DFT results

PET-OMat-S (machine-learned potential) predicts that Na2YKI5Br [P1, #1] has an atomic volume of 43 Å³/atom. HSE06 predicts that CdSb2 [I4122] has an atomic volume of 32 Å³/atom.